Calculated properties

With SevenNet-0 (machine-learned potential), we obtain for PdIrCo4Pt2 [No. 13] (2 + 2 superlattice) a bulk modulus B0 of 204 GPa.
With PET-OMat-S (machine-learned potential), we obtain for SrPtAl [No. 187] an enthalpy of formation of -0.80 eV atom⁻¹.